At the r²SCAN level, amorphous W59Cu41 (remark: a learned potential made the glass) shows a Kubo-Greenwood resistivity at 300 K of 154 μΩ cm.
According to r²SCAN, a-W3B2 (remark: a learned potential made the glass) has a Kubo-Greenwood resistivity at 300 K of 163 μΩ cm.
At the r²SCAN level, amorphous Cu66Ni19P15 (remark: a learned potential made the glass) shows a Kubo-Greenwood resistivity at 300 K of 125 μΩ cm.
According to r²SCAN, zirconium-hafnium-phosphorus metallic glass (53 at.% Zr, 34 at.% Hf and 13 at.% P) (remark: a learned potential made the glass; some cells are partly ordered) has a Kubo-Greenwood resistivity at 300 K of 177 μΩ cm.
According to r²SCAN, nickel-aluminum-phosphorus metallic glass (64 at.% Ni, 20 at.% Al and 16 at.% P) (remark: a learned potential made the glass) has a Kubo-Greenwood resistivity at 300 K of 153 μΩ cm.
At the r²SCAN level, amorphous Ti64Ni36 (remark: a learned potential made the glass) shows a Kubo-Greenwood resistivity at 300 K of 205 μΩ cm.
At the r²SCAN level, titanium-aluminum-niobium metallic glass (55 at.% Ti, 27 at.% Al and 18 at.% Nb) (remark: a learned potential made the glass; some cells are partly ordered) shows a Kubo-Greenwood resistivity at 300 K of 187 μΩ cm.
According to r²SCAN, amorphous Zr67W28Al5 (remark: a learned potential made the glass; some cells are partly ordered) has a Kubo-Greenwood resistivity at 300 K of 148 μΩ cm.